First-principles data

H interstitial in amorphous In-Si-Zn-O (In:Si:Zn = 3:1:2), 145-atom sample no. 6 | HISS + transition-state theory with r2SCAN prefactors (remark: a learned potential made the glass; the activation energy is too high, to judge by measurements on In-Ga-Zn oxides) | log10 of the defect diffusion coefficient in cm²/s at 100 °C, with the Fermi level at the CBM and trapping at charge -1: -19.1 | log10 of the defect diffusion coefficient in cm²/s at 200 °C, with the Fermi level at the CBM and trapping at charge -1: -15.2 | log10 of the defect diffusion coefficient in cm²/s at 300 °C, with the Fermi level at the CBM and trapping at charge -1: -12.8 | log10 of the defect diffusion coefficient in cm²/s at 400 °C, with the Fermi level at the CBM and trapping at charge -1: -11.1
interstitial H in loosely packed, low-density amorphous InGaZnO4 (4.75 g/cm³), 168-atom sample no. 3 | r2SCAN + transition-state theory (remark: a learned potential made the glass; the activation energy is too high, to judge by measurements) | log₁₀ Dq (cm² s⁻¹), q = +1, at 100 °C: -21.3 | log₁₀ Dq (cm² s⁻¹), q = +1, at 200 °C: -17.1 | log₁₀ Dq (cm² s⁻¹), q = +1, at 300 °C: -14.4
H interstitial in amorphous In-Ga-Sn-O (In:Ga:Sn = 4:1:1), 155-atom sample no. 4 | HSE06 (relaxed in HSE06) + transition-state theory with r2SCAN prefactors (remark: a learned potential made the glass; the activation energy is too high, to judge by measurements on In-Ga-Zn oxides) | log₁₀ Dq (cm² s⁻¹), q = +1, at 100 °C: -20.8 | log₁₀ Dq (cm² s⁻¹), q = +1, at 200 °C: -16.5 | log₁₀ Dq (cm² s⁻¹), q = +1, at 300 °C: -13.7 | log₁₀ Dq (cm² s⁻¹), q = +1, at 400 °C: -11.8
H interstitial in amorphous In-W-Zn-O (In:W:Zn = 3:1:2), 155-atom sample no. 1 | HSE06 + transition-state theory with r2SCAN prefactors (remark: a learned potential made the glass; the activation energy is too high, to judge by measurements on In-Ga-Zn oxides) | log10 of the defect diffusion coefficient in cm²/s at 100 °C, with the Fermi level at the CBM and trapping at charge -1: -15.5 | log10 of the defect diffusion coefficient in cm²/s at 200 °C, with the Fermi level at the CBM and trapping at charge -1: -12.6 | log10 of the defect diffusion coefficient in cm²/s at 300 °C, with the Fermi level at the CBM and trapping at charge -1: -10.8 | log10 of the defect diffusion coefficient in cm²/s at 400 °C, with the Fermi level at the CBM and trapping at charge -1: -9.5
H interstitial in amorphous In-Ga-Zn-O (In:Ga:Zn = 10:1:1), 177-atom sample no. 4 | DD-PBE0 + transition-state theory with r2SCAN prefactors (remark: a learned potential made the glass; the activation energy is too high, to judge by measurements) | log₁₀ Dq (cm² s⁻¹), q = +1, at 100 °C: -21.0 | log₁₀ Dq (cm² s⁻¹), q = +1, at 200 °C: -17.1 | log₁₀ Dq (cm² s⁻¹), q = +1, at 300 °C: -14.5 | log₁₀ Dq (cm² s⁻¹), q = +1, at 400 °C: -12.6
H_i in a-InGaSnZnO (In:Ga:Sn:Zn = 2:1:1:2), 145-atom sample no. 3 | DD-PBE0 + transition-state theory with r2SCAN prefactors (remark: a learned potential made the glass; the activation energy is too high, to judge by measurements on In-Ga-Zn oxides) | log10 of the defect diffusion coefficient in cm²/s at 100 °C, with the Fermi level at the CBM and trapping at charge -1: -15.0 | log10 of the defect diffusion coefficient in cm²/s at 200 °C, with the Fermi level at the CBM and trapping at charge -1: -12.1 | log10 of the defect diffusion coefficient in cm²/s at 300 °C, with the Fermi level at the CBM and trapping at charge -1: -10.3 | log10 of the defect diffusion coefficient in cm²/s at 400 °C, with the Fermi level at the CBM and trapping at charge -1: -9.0
hydrogen interstitial (H_i) in amorphous Sn-Zn oxide with Sn:Zn = 1:1, 155-atom sample no. 5 | HSE06 + transition-state theory with r2SCAN prefactors (remark: a learned potential made the glass; the activation energy is too high, to judge by measurements on In-Ga-Zn oxides) | log₁₀ Dq (cm² s⁻¹), q = +1, at 100 °C: -17.7 | log₁₀ Dq (cm² s⁻¹), q = +1, at 200 °C: -14.3 | log₁₀ Dq (cm² s⁻¹), q = +1, at 300 °C: -12.1 | log₁₀ Dq (cm² s⁻¹), q = +1, at 400 °C: -10.6
vacant O site in amorphous In–Zn oxide (In:Zn = 1:1), 162-atom sample no. 3 | HISS + transition-state theory with r2SCAN prefactors (remark: a learned potential made the glass; not checked against measurements; corrected for the glass's own relaxation) | log₁₀ Dq (cm² s⁻¹), q = +2, at 100 °C: -18.0 | log₁₀ Dq (cm² s⁻¹), q = +2, at 200 °C: -14.6
interstitial H in amorphous In-W oxide (In:W = 14:1), 156-atom sample no. 6 | HSE06 + transition-state theory with r2SCAN prefactors (remark: a learned potential made the glass; the activation energy is too high, to judge by measurements on In-Ga-Zn oxides) | log₁₀ Dq (cm² s⁻¹), q = +1, at 100 °C: -20.9 | log₁₀ Dq (cm² s⁻¹), q = +1, at 200 °C: -16.8 | log₁₀ Dq (cm² s⁻¹), q = +1, at 300 °C: -14.1 | log₁₀ Dq (cm² s⁻¹), q = +1, at 400 °C: -12.3
hydrogen interstitial (H_i) in amorphous In-Si oxide with In:Si = 5:1, 155-atom sample no. 6 | HSE06 + transition-state theory with r2SCAN prefactors (remark: a learned potential made the glass; the activation energy is too high, to judge by measurements on In-Ga-Zn oxides) | log₁₀ Dq (cm² s⁻¹), q = +1, at 100 °C: -22.5 | log₁₀ Dq (cm² s⁻¹), q = +1, at 200 °C: -18.1 | log₁₀ Dq (cm² s⁻¹), q = +1, at 300 °C: -15.2 | log₁₀ Dq (cm² s⁻¹), q = +1, at 400 °C: -13.1
hydrogen interstitial (H_i) in amorphous In-Ga oxide with In:Ga = 1:1, 180-atom sample no. 4 | DD-PBE0 + transition-state theory with r2SCAN prefactors (remark: a learned potential made the glass; the activation energy is too high, to judge by measurements) | log10 of the defect diffusion coefficient in cm²/s at 100 °C, with the Fermi level at the CBM and trapping at charge -1: -21.1 | log10 of the defect diffusion coefficient in cm²/s at 200 °C, with the Fermi level at the CBM and trapping at charge -1: -16.9 | log10 of the defect diffusion coefficient in cm²/s at 300 °C, with the Fermi level at the CBM and trapping at charge -1: -14.1
H interstitial in amorphous In-Ga-Zn-O (In:Ga:Zn = 1:2:1), 171-atom sample no. 6 | HSE06 (relaxed in HSE06) + transition-state theory with r2SCAN prefactors (remark: a learned potential made the glass; the activation energy is too high, to judge by measurements) | log₁₀ Dq (cm² s⁻¹), q = +1, at 100 °C: -13.8 | log₁₀ Dq (cm² s⁻¹), q = +1, at 200 °C: -11.4 | log₁₀ Dq (cm² s⁻¹), q = +1, at 300 °C: -9.9 | log₁₀ Dq (cm² s⁻¹), q = +1, at 400 °C: -8.8
hydrogen interstitial (H_i) in amorphous In-Sn oxide with In:Sn = 9:1, mean over samples | HSE06 + transition-state theory with r2SCAN prefactors (remark: a learned potential made the glass; the activation energy is too high, to judge by measurements on In-Ga-Zn oxides) | log10 of the defect diffusion coefficient in cm²/s at 100 °C, with the Fermi level at the CBM and trapping at charge -1: -17.3 | log10 of the defect diffusion coefficient in cm²/s at 200 °C, with the Fermi level at the CBM and trapping at charge -1: -14.0 | log10 of the defect diffusion coefficient in cm²/s at 300 °C, with the Fermi level at the CBM and trapping at charge -1: -11.8 | log10 of the defect diffusion coefficient in cm²/s at 400 °C, with the Fermi level at the CBM and trapping at charge -1: -10.3
O-vacancy defect in a-In-Ga-Zn-O of metal composition In:Ga:Zn = 4:1:1 (atomic), 174-atom sample no. 3 | HISS + transition-state theory with r2SCAN prefactors (remark: a learned potential made the glass; not checked against measurements) | log₁₀ Dq (cm² s⁻¹), q = +2, at 100 °C: -18.2 | log₁₀ Dq (cm² s⁻¹), q = +2, at 200 °C: -14.3 | log₁₀ Dq (cm² s⁻¹), q = +2, at 300 °C: -11.7 | log₁₀ Dq (cm² s⁻¹), q = +2, at 400 °C: -9.9
H interstitial in amorphous In-Hf-Zn-O (In:Hf:Zn = 3:1:2), 145-atom sample no. 2 | HISS + transition-state theory with r2SCAN prefactors (remark: a learned potential made the glass; the activation energy is too high, to judge by measurements on In-Ga-Zn oxides) | log₁₀ Dq (cm² s⁻¹), q = +1, at 100 °C: -17.7 | log₁₀ Dq (cm² s⁻¹), q = +1, at 200 °C: -14.2 | log₁₀ Dq (cm² s⁻¹), q = +1, at 300 °C: -12.0 | log₁₀ Dq (cm² s⁻¹), q = +1, at 400 °C: -10.3
H interstitial in amorphous In-Ga-Zn-O (In:Ga:Zn = 1:1:2), 162-atom sample no. 3 | r2SCAN + transition-state theory (remark: a learned potential made the glass; the activation energy is too high, to judge by measurements) | log₁₀ Dq (cm² s⁻¹), q = +1, at 100 °C: -14.5 | log₁₀ Dq (cm² s⁻¹), q = +1, at 200 °C: -11.7 | log₁₀ Dq (cm² s⁻¹), q = +1, at 300 °C: -9.9 | log₁₀ Dq (cm² s⁻¹), q = +1, at 400 °C: -8.6
vacant O site in amorphous In–Zn oxide (In:Zn = 1:5), 150-atom sample no. 4 | HISS + transition-state theory with r2SCAN prefactors (remark: a learned potential made the glass; not checked against measurements) | log₁₀ Dq (cm² s⁻¹), q = +2, at 100 °C: -17.5
interstitial H in amorphous Sn-Zn oxide (Sn:Zn = 1:2), 154-atom sample no. 2 | HISS + transition-state theory with r2SCAN prefactors (remark: a learned potential made the glass; the activation energy is too high, to judge by measurements on In-Ga-Zn oxides) | log10 of the defect diffusion coefficient in cm²/s at 100 °C, with the Fermi level at the CBM and trapping at charge -1: -21.3 | log10 of the defect diffusion coefficient in cm²/s at 200 °C, with the Fermi level at the CBM and trapping at charge -1: -16.8 | log10 of the defect diffusion coefficient in cm²/s at 300 °C, with the Fermi level at the CBM and trapping at charge -1: -13.8 | log10 of the defect diffusion coefficient in cm²/s at 400 °C, with the Fermi level at the CBM and trapping at charge -1: -11.7
H interstitial in amorphous In-Ga-Zn-O (In:Ga:Zn = 2:3:1), 174-atom sample no. 3 | HSE06 + transition-state theory with r2SCAN prefactors (remark: a learned potential made the glass; the activation energy is too high, to judge by measurements) | log10 of the defect diffusion coefficient in cm²/s at 100 °C, with the Fermi level at the CBM and trapping at charge -1: -16.4
O-vacancy defect in a-In-Ga-Zn-O of metal composition In:Ga:Zn = 3:1:1 (atomic), 168-atom sample no. 6 | r2SCAN + transition-state theory (remark: a learned potential made the glass; not checked against measurements) | log₁₀ Dq (cm² s⁻¹), q = +2, at 200 °C: -15.9 | log₁₀ Dq (cm² s⁻¹), q = +2, at 300 °C: -13.4
H interstitial in amorphous In-Ga-Zn-O (In:Ga:Zn = 1:4:1), 174-atom sample no. 6 | HSE06 (relaxed in HSE06) + transition-state theory with r2SCAN prefactors (remark: a learned potential made the glass; the activation energy is too high, to judge by measurements) | log10 of the defect diffusion coefficient in cm²/s at 100 °C, with the Fermi level at the CBM and trapping at charge -1: -19.3 | log10 of the defect diffusion coefficient in cm²/s at 200 °C, with the Fermi level at the CBM and trapping at charge -1: -15.4 | log10 of the defect diffusion coefficient in cm²/s at 300 °C, with the Fermi level at the CBM and trapping at charge -1: -12.9 | log10 of the defect diffusion coefficient in cm²/s at 400 °C, with the Fermi level at the CBM and trapping at charge -1: -11.2
O-vacancy defect in a-In-Ga-Zn-O of metal composition In:Ga:Zn = 5:1:6 (atomic), 162-atom sample no. 2 | r2SCAN + transition-state theory (remark: a learned potential made the glass; not checked against measurements; corrected for the glass's own relaxation) | log10 of the defect diffusion coefficient in cm²/s at 200 °C, with the Fermi level at the CBM and trapping at charge 0: -15.1
interstitial H in amorphous In-Hf oxide (In:Hf = 5:1), 155-atom sample no. 4 | r2SCAN + transition-state theory (remark: a learned potential made the glass; the activation energy is too high, to judge by measurements on In-Ga-Zn oxides) | log10 of the defect diffusion coefficient in cm²/s at 100 °C, with the Fermi level at the CBM and trapping at charge -1: -17.3 | log10 of the defect diffusion coefficient in cm²/s at 200 °C, with the Fermi level at the CBM and trapping at charge -1: -14.0 | log10 of the defect diffusion coefficient in cm²/s at 300 °C, with the Fermi level at the CBM and trapping at charge -1: -11.8 | log10 of the defect diffusion coefficient in cm²/s at 400 °C, with the Fermi level at the CBM and trapping at charge -1: -10.2